First-principles data

DFT-PBEsol gives Co-doped antipolar orthorhombic Pbca ZrO2 with 9.38% Co on the cation sites and 4.69% charge-compensating O vacancies on the O sites (fully relaxed Zr29Co3O61 supercell, one special quasi-random structure) (remark: not checked against measurements; a structure wasn't relaxed in its final electronic state) a minimum pseudocubic lattice parameter of 5.031 Å, a middle pseudocubic lattice parameter of 5.089 Å and a long-axis lattice parameter of the pseudocubic cell of 5.196 Å.
binary-encounter-Bethe (BEB) theory on Hartree-Fock orbitals with an ωB97M-V threshold gives gaseous HfMeCl2 (name: dichloro(methyl)hafnium) (remark: not checked against measurements; Hartree-Fock's electronic state may differ from DFT's) an electron-impact TICS at 50 eV of 12.9 Å², an electron-impact TICS at 70 eV of 13.4 Å², an electron-impact TICS at 100 eV of 12.9 Å², an electron-impact TICS at 200 eV of 10.0 Å², an electron-impact TICS at 500 eV of 5.76 Å² and an electron-impact TICS at 1000 eV of 3.47 Å².
optB88-vdW//r2SCAN+rVV10 gives the reaction [C2H3O2]* + Ru(EtCp)(dmpd) → dmpd* + [C2H3O2]Ru(EtCp)* (Ru(EtCp)(dmpd) = (2,4-dimethylpentadienyl)(ethylcyclopentadienyl)ruthenium) at a full inhibitor layer of acetic acid (bound by AcOH + OH* → C2H3O2* + H2O; 3.4 per nm²) on amorphous SiO2 surface bearing 4.1 OH groups per nm² (1.45 nm² supercell) (remark: not checked against measurements; a higher saddle may lie on the way; from a constrained structure, not a true saddle; one patch of a glass that a learned potential made; the slab has a lower form) an apparent barrier (transition state vs. separated reactants) of 1.89 eV.
rev-vdW-DF2 gives the band of the rock of SiH2 bonded to Cl and Si (mixed with the motion of the slab's own bonds; one mode per cell) at the reacting site after the step SiH2Cl2(g) → SiH2Cl* + Cl* (at the two atoms of one dimer (bare Si and bare Si)) on otherwise hydrogen-saturated 2×1 silicon (001) surface (cell area 2.4 nm²) (remark: the product may have lower forms) a harmonic vibrational frequency of 460 1/cm.
r2SCAN on r2SCAN+rVV10 geometries gives one CO molecule in Si4O5N2 in the amorphous state (at the migration bottleneck of one glass model, inside a ring with 8 Si, 3 N and 5 O members, centred 1.92 Å from the nearest atom before gas insertion, tightest contact 2.34 Å from guest C to host O) (remark: not checked against measurements; a learned potential made the glass; for the intact gas, which may also react with the glass) an activation energy of permeability (peak of the lowest-barrier path across the glass, gas-phase reference) of 1.27 eV and an E_a for diffusion (highest transition state on the easiest route through the glass vs. the most stable site) of 1.14 eV.
transition-state theory on r2SCAN+rVV10 gives H2 adsorbed on Co(0001) (clean surface) (0.84 nm² supercell) an Arrhenius activation energy of molecular desorption at 250 °C of 0.27 eV, a log10 of the prefactor of molecular desorption in s⁻¹ at 250 °C of 14.1, a common logarithm of k_des in s⁻¹ for the molecularly adsorbed species leaving intact at 150 °C of 10.8, a common logarithm of k_des in s⁻¹ for the molecularly adsorbed species leaving intact at 250 °C of 11.4, a common logarithm of k_des in s⁻¹ for the molecularly adsorbed species leaving intact at 350 °C of 11.9 and a common logarithm of k_des in s⁻¹ for the molecularly adsorbed species leaving intact at 450 °C of 12.2.
rev-vdW-DF2 predicts that the reaction Ru(CH2CHCHCH2)(CO)3(g) + 9/16 chd(g) → Ru(s) + 15/16 C6H6(g) + 13/16 CH2CHCHCH2(g) + 3/2 CO2(g) (chd: 1,3-cyclohexadiene) (remark: this method missed its lab check, putting depositions too far uphill) has a ΔE_elec of reaction of -1.12 eV, a Gibbs free energy change at 200 °C for gaseous reactants and products each at 1 bar of -2.08 eV, a Gibbs free energy change at 300 °C for gaseous reactants and products each at 1 bar of -2.27 eV and a Gibbs free energy change at 400 °C for gaseous reactants and products each at 1 bar of -2.46 eV.
DFT-r2SCAN predicts that a Ga atom (with a share of the trapped electrons; neighbours O at 1.86, 1.97, 1.99 and 1.99 Å; nearest metal In at 2.78 Å; 1.85 Å from the defect) at an O vacancy (charge 0; the missing O was bonded to 2 In and 1 Ga; nearest metals In at 1.6 Å, Ga at 1.9 Å, In at 2.0 Å, Ga at 3.2 Å and Ga at 3.2 Å) in amorphous In-Ga-Zn oxide (In:Ga:Zn = 1:3:2) (remark: not checked against measurements; a learned potential made the glass; with the core hole its sign may differ) has a Ga 1s binding energy shift in the initial-state approximation, relative to the Ga mean in the pristine film of 0.80 eV and a Ga 1s binding energy shift in the initial-state approximation, relative to the same atom without the defect of 0.59 eV.
B3LYP-D4/C-PCM with 12 explicit outer waters gives [Zn(C6H5N3)(H2O)5]2+ (solvent: water) (octahedral, singlet, ligand bound by 1 ring N, protonated at ring N; ligand, in any protonation state: benzotriazole) an average Zn–N(ring) bond length of 2.130 Å, a Zn–water bond distance (avg.) of 2.154 Å, a n_HB donated to outer-shell waters of 9 and a number of hydrogen bonds accepted from outer-sphere water molecules of 4.
r2SCAN on HSE06 geometries predicts that a vacancy of O next to a vacancy of O in HfZrO4 (Pc) (polar orthorhombic phase, Hf and Zr in alternate (001) planes, charge -1, spin 1/2, on the O site with 2 Hf and 2 Zr at a mean 2.19 Å and the O site with 2 Hf and 2 Zr at a mean 2.19 Å, about C1 symmetry, nucleus: Zr with 5 O at 2.12 to 2.28 Å, with the most spin) (remark: not checked against measurements; this charge is never the stable one) has a quadrupolar coupling constant of ⁹¹Zr of -26.4 MHz.
PBE0-D3(BJ)//ωB97X-D3(BJ) predicts that the gas-phase ion-pair formation e⁻ + AlH(OtBu) → AlH⁻ + OtBu⁺ (rearranged) + e⁻ (remark: not checked against measurements) has an E_th (thermochemical, 0 K) of 9.07 eV.
rev-vdW-DF2 gives isolated Cu_ad on θ-TaN(0001) (clean, Ta termination) an adatom–Ta bond length (shortest) at the most stable site of 2.61 Å, a z_ad − z_top(clean) at the lowest-energy site of 1.96 Å, a net Bader charge at the lowest-energy adsorption site of -0.38 e and an absolute Hirshfeld spin moment of the adatom at its most stable site of 0.00 μB.